crystal & case & theory & remark & result \\
\hline
amorphous SiO2 & reaction Si-O + H2O → Si-OH + H-O of one molecule with one Si-O bond, at one 1.62 Å bond picked as typical, with the attacked Si bonded to 4 O, and the leaving O to 2 Si at an angle of 128° to the bond & transition-state theory on r2SCAN+rVV10 & not checked against measurements; a learned potential made the glass; no tunnelling or back reaction & common logarithm of the preexponential factor A in s⁻¹ (T = 25 °C, zero-point contribution included) 13.7; base-10 logarithm of the unimolecular rate constant in s⁻¹ for reaction of the pre-reactive complex at 400 °C 1.2; base-10 logarithm of the per-bond reaction rate in s⁻¹ under equilibrium with the gas phase (p = 1 bar, T = 400 °C) -3.3; common logarithm of the preexponential factor A in s⁻¹ (T = 400 °C, zero-point contribution included) 12.6; base-10 logarithm of the unimolecular rate constant in s⁻¹ for reaction of the pre-reactive complex at 900 °C 5.7; base-10 logarithm of the per-bond reaction rate in s⁻¹ under equilibrium with the gas phase (p = 1 bar, T = 900 °C) 0.4 \\
an O vacancy with added NH near the interface of amorphous Al2O3 on amorphous InGaZnO4 & 5.1 Å into the amorphous Al2O3 from interface 1 & r²SCAN & one site in one model; this method missed its lab check & N–H bond length in charge state 0 1.021 Å; harmonic-approximation N-H stretch wavenumber ν̃ at q = 0 3432 cm⁻¹; anharmonic N-H stretch LVM frequency, charge state 0 3286 cm⁻¹; harmonic ω(N-D) at charge state 0 2508 cm⁻¹; N-D stretch frequency including anharmonicity, defect charge 0 2429 cm⁻¹ \\